Crystal  Symmetry  System  Theory  Remark  Result
tetragonal Ir₄Ni₃Ta  No. 139  -  r²SCAN  -  current spin polarization P (majority minus minority) -1 %; ħω_p (minimum over directions) 3.32 eV; ωp (maximum over directions) 4.80 eV; resistivity scaling figure of merit ρ0 × λ 9.8 10⁻¹⁶ Ω m²; best-axis ρλ product 8.3 10⁻¹⁶ Ω m²; ρ × λ (worst-case axis) 15.4 10⁻¹⁶ Ω m²
trigonal O₈Tc₂Zn(0001)  No. 164  -  band alignment in G0W0 (on r2SCAN's bands)  -  E_vac − E_VBM at the G0W0 level 10.24 eV; G0W0 electron affinity of the most stable surface 4.44 eV
rhombohedral MgO₃Zr(0001)  No. 148  -  r2SCAN+rVV10  about 1.3 eV more on a face of like energy  ionization potential (semilocal DFT) 6.01 eV; E_vac − E_CBM (semilocal DFT) 0.94 eV
orthorhombic Li₂O₉Si₂V₂  No. 60  neutral missing oxygen atom, O-rich  r2SCAN+U  -  formation energy E_f 4.06 eV
triclinic ClIPt  No. 2  -  r2SCAN+rVV10  -  G-modulus 5 GPa; modulus of elasticity 14 GPa
tetragonal In₂SnTe  No. 122  -  vdW-DF3-opt2  -  magnetic moment per atom 0.00 μB per atom
tetragonal BiIn₄Te₂(332)  No. 141  -  r2SCAN+rVV10  -  specific surface energy 0.38 J/m²
V6GaGe  Pm-3  -  r²SCAN  -  elongation of the Wulff polyhedron 1; flatness of the minimum-surface-energy crystal shape 1; mean surface energy of the equilibrium morphology 2.208 J/m²; E_f of a 5 nm nanoparticle -0.075 eV per atom; sphericity of the Wulff shape 0.97
InV3O9  C2/c  -  r2SCAN (on a learned potential's structures, which DFT didn't relax again where its forces were small, with any size correction from that potential's own relaxations)  here with no correction for the supercell's size  3D migration barrier of interstitial H 0.739 eV
triclinic Mo₁₅O₄₈TeY₁₆(121)  No. 2  -  r2SCAN+U  -  specific surface energy 1.48 J/m²
tetragonal Cs₃F₅Mg  No. 140  -  r²SCAN  -  V/N 22.3 Å^3/atom
WC-type CMo(11-20)  -  slab: large  RPBE  -  Ead of H using RPBE -0.69 eV